According to rev-vdW-DF2, SiH2I2* → SiHI2* + H* on Si-precovered Co/Si-terminated CoSi(100) (13.7 Si/nm²) (1.17 nm² of surface per periodic cell) has a breaking Si-H bond distance at the TS of 1.58 Å, a rigid-slab imaginary frequency at the first-order saddle point, given as a positive number of 192 cm-1, a Bader charge on the adsorbate in the transition state (net) of -0.23 e and a ΔZPE‡ (forward) of -0.06 eV.

According to rev-vdW-DF2, dissociation of adsorbed SiH2Cl2 into SiHCl2* and H* on Ni-terminated δ-Ni2Si(100) (lattice parameters b < a < c) bearing 5.7 Cl atoms per nm² (1.05 nm² of surface per periodic cell) has a breaking Si-H bond distance at the TS of 2.39 Å, a rigid-slab imaginary frequency at the first-order saddle point, given as a positive number of 351 cm-1, a Bader charge on the adsorbate in the transition state (net) of 0.01 e and a ΔZPE‡ (forward) of -0.06 eV.